Simulation summary

formula & symmetry & system & theory & remark & conduction band minimum below the vacuum level [eV] & observed \\
\hline
Si$_{3}$GeSn$_{2}$ & Imm2, #44 & (100)-oriented surface, 4.2 Å film, hydrogen-capped & DFT (PBE) & - & 3.54 & - \\
AlBN$_{2}$ & - & isolated sheet & LAK & - & 1.86 & - \\
GaAl3As3Sb & Cm & (010) surface, 10.2 Å film & DFT (LDA) & - & 4.68 & - \\
herzenbergite (tin monosulfide) & - & (010)-oriented surface, 8.0 Å film & DFT (PBE) & - & 4.00 & SnS (Pnma): electron affinity 3.65 eV (single crystal, 300 K, XPS and IPES) \\
ordered In$_{0.5}$Al$_{0.5}$P & - & slab cut parallel to the (11$\bar{2}$0) plane, about 8 Å thick ({110} on the underlying cubic axes), with Sb for the outermost P & HSE03 & - & 3.65 & - \\
BaLiTeF & P4/nmm, #129 & (100)-oriented surface, 4.5 Å film & rSCAN & - & 2.49 & - \\
Sb$_{4}$S$_{3}$SeTe$_{2}$ & - & Sn-for-Sb substitution (site 3 of 4) in a sheet, 1 in 16 & DFT (PBE) & doubtful & 4.92 & - \\
GeSiCSn & P3m1, #156 & (11$\bar{2}$0)-oriented surface, 3.7 Å film & DFT (PBEsol) & - & 4.09 & - \\
cubic SbNa$_{3}$ & - & (110)-oriented surface, 5.3 Å film & DFT (r2SCAN) & - & 2.46 & SbNa3 (hexagonal, P63/mmc): electron affinity 2.5 eV (n-type photocathode) \\
B1 cesium chloride & - & (001)-oriented surface, 13.8 Å film & DFT (PBEsol) & - & 1.09 & - \\
InAs & - & (110) film, about 9 Å thick, with Sb for the outermost As & MS2 & - & 3.88 & - \\
chalcopyrite copper aluminum disulfide & - & (110)-oriented surface, 3.7 Å film & DFT (LDA) & - & 3.33 & - \\
SiSn & Pmm2 & (100) surface, 10.7 Å film, hydrogen-capped & DFT (LDA) & - & 3.72 & - \\
berndtite (tin disulfide) & P$\bar{3}$m1, #164 & isolated sheet, 4 layers & HSEsol & - & 5.08 & SnS2 (P-3m1): electron affinity 4.16 eV (single crystal, 300 K, slight surface contamination, possible band bending, XPS and IPES) \\
hydrophilite (calcium chloride) & - & (010)-oriented surface, 19.2 Å film & LAK & - & 2.34 & - \\
Ca$_{2}$Zn$_{2}$S$_{3}$Se & P3m1, #156 & (11$\bar{2}$0)-oriented surface, 8.3 Å film & HSE06@PBE & - & 2.55 & - \\